Calculations on an atomically thin sheet of Se1 Te1 W1 with HSE06@PBE yield a calculated Eg^dir of 1.761 eV.
With PBE0, we obtain for S2 Sc2 Se1 in I4̄m2, tetragonal (3 GPa) a calculated Eg^dir of 1.939 eV.
Calculations on Se3 Te2 Zn5 in Imm2, orthorhombic with PBEsol yield a calculated Eg^dir of 0.812 eV.
Calculations on MgCo2O4 in Pmmn (-3.6% biaxial strain in the (100) plane, other dimensions held) with r²SCAN+rVV10 yield a calculated Eg^dir of 1.468 eV.
Calculations on F2 Hf1 N2 Zr1 in P4̄m2, tetragonal with GW (G0W0 from PBE) yield a calculated Eg^dir of 4.978 eV.
Calculations on calcite-type zinc carbonate (-2.4% uniaxial deformation along [0001]) with AM05 yield a calculated Eg^dir of 4.827 eV.
With HSE06, we obtain for Fe4 Li1 Na3 O8 in P1, triclinic a calculated Eg^dir of 4.592 eV and a highest spin moment of any atom of 3.737 μB.
Calculations on cubic CsPbBr3 in Pm-3m (+3% biaxial strain in the (111) plane) with PBEsol yield a calculated Eg^dir of 1.364 eV.
Calculations on Ag1 F6 In1 Rb2 in Fm3̄m, cubic (with the lattice vectors of Cs₂AgInF₆) with r²SCAN yield a calculated Eg^dir of 2.403 eV.
Calculations on Br1 Ca1 Cs1 I2 in Pmmm, orthorhombic (+1% equibiaxial strain in (001)) with HSE06@PBE yield a calculated Eg^dir of 4.707 eV.
Calculations on beta-silicon nitride (-1.6% equibiaxial strain in (0001)) with HSE06 yield a calculated Eg^dir of 5.822 eV. When unstrained Si3N4 (γ, spinel, Fd-3m) is measured, the band gap is 5.05 eV.
Calculations on an atomically thin sheet of S3 Se3 W2 Zr1 with PBEsol yield a calculated Eg^dir of 0.495 eV.